Computed values

Task: estimate the MS0 result for a neutral oxygen-site vacancy (next to 1 Al, 1 In and 2 Mg) in AlInMgO4 (Cm, no. 8) (28-site supercell, all Δμ = 0 relative to the elemental phases) (remark: doubtful: it includes the strain energy of another functional's geometry).
Answer: E_f 4.82 eV

Task: estimate the LDA result for the MoV(100) surface (Pmmn, no. 59) (9.2 Å thick film).
Answer: DOS within ~0.2 eV of E_F 1.064 states/eV per atom